rock salt manganese mononitride (Fm$\bar{3}$m, cubic); r²SCAN; decomposition energy per N$_{2}$ released: 1.20 eV per molecule; first-stage gravimetric N$_{2}$ release capacity: 6.8 %
AcMnN$_{2}$ (C2, monoclinic); r²SCAN; decomposition energy per N$_{2}$ released: 3.29 eV per molecule; first-stage gravimetric N$_{2}$ release capacity: 4.5 %